Nb2TlS4 (0001) in R-3m, rhombohedral by r2SCAN+rVV10 -> work function 6.10 eV